Calculated properties

P-62m Pd2Ge(10-10) on P213 RuSi(100) | r2SCAN+rVV10 (remark: this method failed a lab check: work of separation) | work of separation 3.13 J m⁻²
Rh2NiSn [Fm-3m] | r²SCAN | Rh 4d electron count per atom (filled states) 8.5 | E<sub>F</sub>-referenced center of mass of the occupied Rh 4d partial DOS -2.78 eV | Ni 3d electron count per atom (filled states) 8.7 | E<sub>F</sub>-referenced center of mass of the occupied Ni 3d partial DOS -2.21 eV | Sn 5s electron count per atom (filled states) 1.3 | E<sub>F</sub>-referenced center of mass of the occupied Sn 5s partial DOS -8.80 eV
BaWO4 [P21/c], Nb on W's site, site 4e at 0.01 0.16 0.42, in the growth that favours it most | r2SCAN with HSE06 band edges | formation energy (E<sub>F</sub> = E<sub>g</sub>/2) 0.42 eV
interface of Sn<sub>0.125</sub>Ge<sub>0.875</sub> with GaSb<sub>0.375</sub>P<sub>0.625</sub>, coherently strained to (110)-oriented Ge | HSE06 with spin–orbit coupling (remark: the hole barrier from the first layer into the second missed its lab check) | calculated band gap of GaSb0.375P0.625 1.361 eV
Pt2Ge [I4/mmm] | r²SCAN | lowest plasmon excitation energy 18.25 eV
NiPt3Cu4 [Immm] | r2SCAN with spin–orbit coupling | magnetocrystalline anisotropy energy per unit volume 1.13 MJ/m³ | magnetocrystalline energy 0.73 meV per magnetic atom
Y<sub>3</sub>FeAlS<sub>7</sub> [P6<sub>3</sub>, hexagonal] | r²SCAN | energy width of the spin-wave spectrum 37 meV
monoclinic ZrO2 [P21/c], N on O's site next to Sr on Zr's site | HSE06 | metastable charge-state transition level (2-/3-) referenced to the VBM 2.39 eV | metastable charge-state transition level (2-/3-) under the CBM 2.90 eV